DFT results

| Formula | Space group | System | Method | Remark | ¹⁷⁷Hf isotropic hyperfine parameter a_iso [MHz] | Axial part (A∥ − A_iso)/2 of the ¹⁷⁷Hf hyperfine tensor [MHz] |
|---|---|---|---|---|---|---|
| HfO2 | Pca21 | La on Hf's site next to Ta on Hf's site, charge -3, spin 1/2, about C1 symmetry, nucleus: Hf with 7 O at 2.07 to 2.50 Å, 3.05 Å from the atom with the most spin | PBEsol on HSE06 geometries | hardly checked against measurements for such a metal; the electron may be partly the host's own; the isotropic part lacks core polarization | 36.8 | 4.83 |